First-principles data

## CsPtO₆I (space group P312)
GGA-PBEsol results
elastic constant C44: 12.31 GPa
Poisson's ratio (Hill average): 0.317
longitudinal speed of sound in a polycrystal: 3.894 km/s
transverse speed of sound in a polycrystal: 2.016 km/s
elastic Debye temperature: 258.2 K

## NaCl-type RaO
HSEsol results
volume: 22.6 Å³/atom